DFT results

crystal & case & functional & remark & stable charge across the gap of Si [e] \\
\hline
regular Si-Si bond with added 2 F near the interface of SiO2 on Si(001) (model 3) & 1.6 Å into the Si from interface 1 & DFT-HSE06 & one site in one model; shallow levels aren't counted & 0.00 \\
O-vacancy defect near the interface between Si$_4$O$_5$N$_2$ and Si(001) & 2.7 Å into the amorphous Si4O5N2 from interface 2, at a site bonded to 2 Si & DFT-r2SCAN & one site in one model; shallow levels aren't counted & 0.00 \\